Calculated properties

When Ho3Pt2 [R-3] (face: (0 0 1), rich: Ho) is calculated with DFT-r2SCAN, the E_surf of the most favourable (001) termination at the Ho-rich extreme is 1.03 J m-2.